crystal & space group & case & method & result \\
\hline
Sn2Pb2SSe3 & R3m & - & revTPSS & volume 27.2 Å³/atom \\
Al$_{2}$Co$_{3}$Nb & P4/mmm & pressure: 20 GPa & r²SCAN & lowest optical phonon at the zone centre (negative if imaginary) 156.3 cm⁻¹ \\